Computed values

compound	space group	system	experiment	theory	remark	result
trigonal Te	P3121	+1.5% biaxial strain in the (10-10) plane	-	SevenNet-0+D3(BJ) (machine-learned potential)	doubtful	lowest optical phonon at the zone centre (negative if imaginary) 37.01 cm⁻¹
Mo2TaN3	P-3m1	-	-	PET-MAD-S 1.6 (machine-learned potential)	-	lowest optical phonon at the zone centre (negative if imaginary) 74.75 cm⁻¹
WS2	-	sheet, +3% biaxial strain in its plane	-	DFT (PBE)	-	lowest optical phonon at the zone centre (negative if imaginary) 277.3 cm⁻¹
tetragonal perovskite NbKO3	-	under uniaxial strain of -1.5% in the [110] direction	unstrained NbKO3 (Amm2): electronic permittivity 4.69, refractive index 2.3	DFT (PBEsol)	-	lowest optical phonon at the zone centre (negative if imaginary) -75.07 cm⁻¹; mean electronic relative permittivity 5.692; long-wavelength refractive index (mean over directions) 2.386